{"formula": "low-density a-InGaZnO4 (ρ = 5.53 g/cm³)", "case": "O atom (neighbours Zn at 2.04 Å (which has 4 O), In at 2.17 Å (5 O), In at 2.22 Å (5 O), In at 2.30 Å (4 O); 2.48 Å from the defect) at an O vacancy (charge +1; the missing O was bonded to 3 In; nearest metals In at 2.1 Å, In at 2.3 Å, In at 2.4 Å, Ga at 3.6 Å and Zn at 3.7 Å)", "xc": "r2SCAN", "remark": "not checked against measurements; a learned potential made the glass; this form is never the stable one in HSE06", "¹⁷O a_iso [MHz]": -96.0, "smallest-magnitude ¹⁷O A-tensor principal component [MHz]": -84.0, "oxygen-17 principal hyperfine parameter A of intermediate magnitude [MHz]": -84.0, "largest-magnitude principal value of the ¹⁷O hyperfine tensor [MHz]": -119}